DFT results

Ag8GaAl7S16 in I-4; DFT-r2SCAN; V/N 21.2 Å³/atom